Computed values

With RPBE//rev-vdW-DF2, we obtain for CH2NCH2* → CH2N* + CH2* on Hf/N-terminated HfN(100) (remark: not checked against measurements; the program warned about an electronic state) a ΔrE for separately adsorbed species of 0.10 eV.